rMS-RPBEl predicts that ordered InAs0.5Sb0.5 (space group P4/nmm) has a density of states within about 0.4 eV of the Fermi level of 0.379 states/eV per atom.

HSEsol predicts that ordered Ta1.5Nb0.5TiC3 (space group P3m1) has a density of states within about 0.4 eV of the Fermi level of 0.274 states/eV per atom.

DFT (LDA) gives a neutral germanium vacancy (VGe) (site 3 of 4) in Sn3Ge4Si5 (space group Cm) (24-site supercell) a density of states within about 0.4 eV of the Fermi level of 0.205 states/eV per atom.

rev-vdW-DF2 predicts that a neutral indium vacancy (VIn) (site 2 of 3) in intermetallic Sc2RhIn8 (space group P4/mmm) (33-site supercell) has a density of states within about 0.4 eV of the Fermi level of 0.428 states/eV per atom.

r2SCAN+SOC predicts that hafnium-site tantalum (TaHf) in Y2HfN3 (yttrium hafnium nitride) (space group P-3m1) (substitution level 1/4) has a density of states within about 0.4 eV of the Fermi level of 0.216 states/eV per atom.

DFT-HSE06 predicts that gallium-site zinc (ZnGa) (site 2 of 3) in intermetallic Mg2CuGa8 (space group Cmmm) (substitution level 1/24) has a density of states within about 0.4 eV of the Fermi level of 0.308 states/eV per atom.

TM gives VPd6In (space group P4/mmm) a density of states within about 0.4 eV of the Fermi level of 0.670 states/eV per atom, a spin polarisation near the Fermi level of 34.35 % and a largest spin moment on one atom of 0.840 μB.

DFT-PBEsol predicts that a neutral Al-on-Cu antisite in ScCu2Al (space group Fm-3m) (32-atom cell) has a density of states within about 0.4 eV of the Fermi level of 0.325 states/eV per atom.

DFT-r2SCAN predicts that magnesium-site copper (CuMg) (12-fold site) in anticotunnite Mg2Si (substitution level 1/16) has a density of states within about 0.4 eV of the Fermi level of 0.216 states/eV per atom.

DFT-PBEsol predicts that Ti substituting for Mo (site 1 of 4) in Mo2Ru3Co2 (space group P3m1) (8.33% Ti) has a density of states within about 0.4 eV of the Fermi level of 1.080 states/eV per atom, a spin polarisation near the Fermi level of -5.55 %, a net spin moment of the cell of 11.68 μB and a largest spin moment on one atom of 1.506 μB.

DFT-r2SCAN gives a neutral iron vacancy (VFe) (site 2 of 2) in intermetallic HfFe6Ga6 (space group Immm) (26-site supercell) a density of states within about 0.4 eV of the Fermi level of 0.510 states/eV per atom, a spin polarisation near the Fermi level of -12.21 %, a net spin moment of the cell of 25.4 μB and a largest spin moment on one atom of 2.658 μB.

r2SCAN+SOC predicts that calcium-site strontium (SrCa) in Ca2RuIr3Si4 (calcium ruthenium iridium silicide) (space group P-4m2) (substitution level 1/8) has a density of states within about 0.4 eV of the Fermi level of 0.428 states/eV per atom.

DFT-HSE06 gives oxygen-site selenium (SeO) (site 4 of 8) in ordered Hf0.5Ti0.5NbO4 (space group Pm) (substitution level 1/16) a density of states within about 0.4 eV of the Fermi level of 0.131 states/eV per atom.

r2SCAN+SOC predicts that magnesium-site indium (InMg) in intermetallic MgPt2Al (space group I4/mmm) (substitution level 1/8) has a density of states within about 0.4 eV of the Fermi level of 0.313 states/eV per atom.

DFT (LDA) gives Cd substituting for Pd (13-fold site) in Pd6Al5 (space group C2/m) (1 in 18) (remark: doubtful: a label or description may not fit the structure that was computed) a density of states within about 0.4 eV of the Fermi level of 0.391 states/eV per atom.

MGGAC predicts that β-Sn (space group I41/amd) has a density of states within about 0.4 eV of the Fermi level of 0.458 states/eV per atom.

DFT (LDA) gives Zn substituting for In (site 1 of 3) in CoIn6 (space group P4/mmm) (1 in 24) a density of states within about 0.4 eV of the Fermi level of 0.592 states/eV per atom.

DFT-HSE06 predicts that a neutral silicon-on-nickel antisite defect (SiNi) (next to 3 Ge and 3 Ni) in ordered SrNi2Ge0.5Si0.5 (space group P-3m1) (32-site supercell) has a density of states within about 0.4 eV of the Fermi level of 0.413 states/eV per atom.

DFT-PBEsol predicts that La2RhAu3Zn4 (space group P-4m2) has a density of states within about 0.4 eV of the Fermi level of 0.596 states/eV per atom.

DFT-HSE06 predicts that platinum-site palladium (PdPt) in L12 Fe3Pt (substitution level 1/8) (remark: doubtful: the cells may be in different spin or electronic states, so their differences needn't come from the stated change) has a density of states within about 0.4 eV of the Fermi level of 0.317 states/eV per atom, a spin polarisation near the Fermi level of -47.12 %, a net spin moment of the cell of 77.88 μB and a largest spin moment on one atom of 3.275 μB.

DFT-HSE06 predicts that ordered Ba1.5Sr0.5Zn4AlSn3 (space group Fmm2) (remark: doubtful) has a density of states within about 0.4 eV of the Fermi level of 0.197 states/eV per atom.

HISS gives MnFe6CoB4 (space group Cmm2) a density of states within about 0.4 eV of the Fermi level of 0.247 states/eV per atom, a spin polarisation near the Fermi level of -7.88 % and a largest spin moment on one atom of 3.423 μB.

BEEF-vdW gives copper-site bismuth (BiCu) in Ba2CuO3 (barium copper oxide) (space group Immm) (substitution level 1/5) (remark: doubtful: the average over energy may be far from the value at the Fermi level itself, and can even change the other way) a density of states within about 0.4 eV of the Fermi level of 0.150 states/eV per atom.

OFR2 gives RuN2 (space group Pnnm) a density of states within about 0.4 eV of the Fermi level of 0.482 states/eV per atom.

rVV10 predicts that a neutral lutetium vacancy (VLu) (5-fold site) in Lu4B3C4 (space group P2/m) (44-site supercell) has a density of states within about 0.4 eV of the Fermi level of 0.240 states/eV per atom.

DFT-PBEsol gives intermetallic Zr3Co8Zn (space group Cm) (remark: doubtful: it relaxed to a cell whose proportions differ from the given one's by over 8%) a density of states within about 0.4 eV of the Fermi level of 1.339 states/eV per atom, a spin polarisation near the Fermi level of -5.58 % and a largest spin moment on one atom of 0.189 μB.

DFT-PBEsol predicts that germanium-site arsenic (AsGe) in BaIn4Ge2 (barium indium germanide) (space group P4_2/mnm) (substitution level 1/8) has a density of states within about 0.4 eV of the Fermi level of 0.470 states/eV per atom.

BEEF-vdW predicts that a neutral Hf vacancy in HfAuAl (space group P63/mmc) (36-atom cell) has a density of states within about 0.4 eV of the Fermi level of 0.567 states/eV per atom.

DFT-r2SCAN predicts that a neutral tin vacancy (VSn) in intermetallic CuAuSn (space group F-43m) (24-site supercell) (remark: doubtful) has a density of states within about 0.4 eV of the Fermi level of 0.366 states/eV per atom.

DFT (LDA) gives HfTaTi2Se8 (hafnium tantalum titanium selenide) (space group C2/m) a density of states within about 0.4 eV of the Fermi level of 0.458 states/eV per atom.

mBEEF predicts that Sc3Ni4Ge4 (space group Immm) has a density of states within about 0.4 eV of the Fermi level of 0.515 states/eV per atom.

r2SCAN+D3(BJ)-ATM+SOC gives tin-site arsenic (AsSn) in intermetallic CaYSn2 (space group P4/mmm) (substitution level 1/16) a density of states within about 0.4 eV of the Fermi level of 0.558 states/eV per atom.